DFT results

We ran r2SCAN+U on TlCo₃O₆ (space group C2/m) and found that its average volume of thallium atoms by Bader partitioning is 18.4 Å³, its average volume of cobalt atoms by Bader partitioning is 7.0 Å³ and its average volume of oxygen atoms by Bader partitioning is 11.8 Å³.